optB88-vdW predicts that YClBr2 (space group C2/m) has a hole mass (harmonic mean over directions) of 1.248 m_e.